{"formula": "MnSb4Se7", "sg": "C2/m, No. 12", "xc": "r²SCAN+rVV10", "remark": "not the ground state", "maximum atom-resolved spin moment [Bohr magnetons]": 4.500}